Calculated properties

compound; case; method; remark; result
SiO2(101) (α-cristobalite, 4.9 single silanols/nm²); band of the skeletal bend at CH bonded to two C and Ru (2 modes per cell) at the reacting site before the step O-Ru(C5H5)(CO)2* + H2O → O-Ru(OH)(CO)2* + CpH (earlier: RuCpEt(CO)2 binds at O-H and loses Et as C2H6), 1.6 nm² cell; PBEsol; not checked against measurements; infrared intensity I⊥ (per cell, field perpendicular to the surface plane) 14 km/mol
bare Si(001)-2×1; "band of the bend of OH bonded to Si (mixed with the Si-O stretch of OH bonded to Si; one mode per cell) at the reacting site after the step H2O(g) → OH* + H* (at the two atoms of one dimer (bare Si and bare Si)), 2.4 nm² cell"; PBEsol; "not checked against measurements; the product may have lower forms; rough, from few k-points"; in-plane IR intensity per cell (x + y) 190 km/mol
NH2/NH-terminated β-Si3N4(0001) (6.0 NH2 nm⁻², 6.0 NH nm⁻²); "band of the rock of CH3 bonded to C (mixed with the C-C stretch of CH3 bonded to C; the 3rd highest in wavenumber of 4 such; 4 modes per cell) at the reacting site after the step N-H* + Mo(NtBu)2(NMe2)2 → N-Mo(NtBu)2(NMe2)* + HNMe2, 1.5 nm² cell"; PBEsol; "not checked against measurements; the product may have lower forms"; infrared intensity I⊥ (per cell, field perpendicular to the surface plane) 0.6 km/mol
bare Ru(0001); "band of the scissor of CH2 bonded to N and Ru (mixed with the umbrella of CH3 bonded to N; one mode per cell) at the reacting site after the step NMe2* → MeN=CH2* + H* (earlier: NMe2 is adsorbed alone), 1.0 nm² cell"; rev-vdW-DF2; "not checked against measurements; the product may have lower forms"; infrared intensity I⊥ (per cell, field perpendicular to the surface plane) 1.8 km/mol
hydroxylated monoclinic HfO2(-111), with 2.3 terminal OH and 2.3 bridging OH per nm²; band of the umbrella of CH3 bonded to C (one mode per cell) at the reacting site after the step O-H* + Si(nPr)Cl3 → O-Si(nPr)Cl2* + HCl, 1.3 nm² cell; PBEsol; "not checked against measurements; the product may have lower forms"; infrared intensity I⊥ (per cell, field perpendicular to the surface plane) 2.0 km/mol